optB88-vdW run on RbInP(010) slab in C2/m, thickness t = 10.4 Å finished: VBM depth below vacuum = 2.87 eV
WC run on Rb2PdCl3I(110) slab in Amm2, thickness t = 6.2 Å finished: conduction band minimum below the vacuum level = 3.85 eV
r²SCAN run on SrLaO4 in Cm finished: unit cell dimension a = 6.994 Å, lattice constant b = 4.094 Å, lattice parameter c = 6.812 Å, D_calc = 4.982 g/cm3, mean nearest-neighbour distance = 2.019 Å, lattice parameter β (conventional cell) = 96.84 degrees
HSE06 run on PbFCl-type LaSF finished: unit cell dimension a = 4.039 Å, lattice parameter c = 6.984 Å [measured: a = 4.024 Å (PbFCl type, X-ray powder diffraction)]
r²SCAN run on Au6In in R-3 finished: reflectance at 589 nm = 71.29 %, index of refraction n for 589 nm light = 0.993, extinction coefficient k at 589 nm = 3.141, index of refraction n for 193 nm light = 1.673, extinction coefficient k at 193 nm = 1.616
AM05 run on Rh2Ga2Ge(10-10) slab in P-3m1, thickness t = 3.6 Å finished: density of electronic states g(E) within roughly 0.2 eV on either side of the Fermi level = 0.669 states/eV per atom
PET-OMat-S (machine-learned potential) run on In2Al6P5As3 in P3m1, In_{P}^{×} center (site 5 of 5), 48-atom supercell, referenced to the pure elements finished: defect formation enthalpy ΔHf = 3.57 eV
HSE06 run on RbLiPbCl6 in P312 finished: calculated min. direct gap = 3.110 eV
PBEsol run on La2TaNbO8 in Cm finished: effective mass of electrons = 1.07 m_e
HSE06 run on Nb3Mo9Al4 in P-4m2, Mo_{Al}^{×} center (next to 10 Mo and 2 Nb), 32-atom supercell, referenced to the pure elements (remark: doubtful: it includes the strain energy of another functional's geometry) finished: defect formation enthalpy ΔHf = 1.55 eV
PBEsol run on Rh9Co2Zn in P4/mmm, O_{i}^{×} center, 48-atom supercell, referenced to the pure elements finished: defect formation enthalpy ΔHf = 0.84 eV
PBEsol run on NaMnCl3(10-11) slab in R-3, thickness t = 16.2 Å finished: specific surface energy = 0.25 J/m^2